First-principles data

r2SCAN+rVV10 run on La₂SbP in R3̄m finished: resistivity times mean free path along worst axis = 203 ×10⁻¹⁶ Ω m²